LC-ωPBE run on tetragonal AgInSe2, chromium at the indium position (Cr_In), 1 in 8 finished: total spin moment per cell = 3 μB, maximum spin magnetic moment on a single atom = 3.355 μB
PBEsol run on CoPt2Ni (#166), (11-20) facet, 12.0 Å film finished: near-Fermi-level density of states (DOS, window half-width ≈ 0.2 eV) = 1.221 states/eV per atom, spin polarization P close to the Fermi level = -60.90 %, maximum spin magnetic moment on a single atom = 2.093 μB
PET-OMat-S (machine-learned potential) run on Ta4CrMn (#38) finished: v_t (polycrystal) = 2.060 km s⁻¹, Debye temperature Θ_D from the average sound velocity = 275.0 K
HISS run on CaBi2O6 (P-31m), (11-20) surface, 11.1 Å film finished: calculated VBM–CBM gap = 3.10 eV
r2SCAN+D3(BJ) run on Cu8Li5Zn (#12) (remark: doubtful: it includes the strain energy of another functional's geometry) finished: formation energy = -0.02 eV/atom
PET-OMAD-S (machine-learned potential) run on CsTeSe3 (P21/c), (001) surface, 6.5 Å film finished: surface formation energy = 0.17 J/m2
vdW-DF-cx run on 6R-TaSe2 finished: near-Fermi-level density of states (DOS, window half-width ≈ 0.4 eV) = 0.557 states/eV per atom
r2SCAN run on Ta2CN (P-6m2) finished: near-Fermi-level density of states (DOS, window half-width ≈ 0.2 eV) = 0.498 states/eV per atom, ⟨v_F⟩ = 4.016 10⁵ m/s
PBEsol run on MnCo3Ga4 (#123), (110) facet, 5.9 Å film (remark: doubtful: the cells may be in different spin or electronic states, so their differences needn't come from the stated change) finished: net magnetization = 0.42 μ_B/atom
PBEsol+DMFT run on D03 Fe3Ga, gold at the iron position (Au_Fe) (next to 4 Fe and 4 Ga), 1 in 24 finished: largest paramagnetic-state d-shell local moment at long times = 2.396 μB, largest equal-time local magnetic moment of any d shell = 2.658 μB
SevenNet-l3i5 (machine-learned potential) run on Cd2Hg2ZnTe5 (#119) finished: minimum optical phonon frequency ω_min at the Γ point (imaginary modes negative) = 19.48 cm^-1
PBEsol run on Rh3Sn (#221) finished: minimum optical phonon frequency ω_min at the Γ point (imaginary modes negative) = 124.6 cm^-1